At the RPBE//r2SCAN+rVV10 level, the etch step (*NH)SiF(CH3)2 + HF(g) + H2O(g) → *NH2 + H2O(g) + SiF2(CH3)2(g) (HF breaking the last Si-N back bond, with H2O as the proton's relay) on α-cristobalite SiO2(101) surface with 4.9 single silanols/nm² (computational cell spanning 1.63 nm² in the surface plane) (remark: not checked against measurements) shows a total adsorption energy of the two co-adsorbed reactants (negative for exothermic adsorption) of -0.82 eV, a ΣE(isolated products) − ΣE(isolated reactants) of -0.94 eV, a final-state energy relative to the separated reactants (products still adsorbed) of -0.94 eV and a combined desorption energy of the two volatile products of 0.00 eV.
According to RPBE//r2SCAN+rVV10, the etch step (*N)3Si(NH2) + HF(g) + NH3(g) → (*N)2SiF(NH2) + *NH + NH3(g) (HF breaking the Si-N back bond, with NH3 as the proton's relay) on amorphous Si3N4 with 4.3 NH2 and 4.3 NH per nm² (at the Si that starts bonded to N at 1.73, N at 1.73, N at 1.79 and N at 1.79 Å, whose 1.79 Å bond breaks, 1.16 nm² cell) (remark: not checked against measurements; one patch of a glass that a learned potential made; one site of one small amorphous model; the surface is metastable, as it has a lower form) has a total adsorption energy of the two co-adsorbed reactants (negative for exothermic adsorption) of -0.68 eV.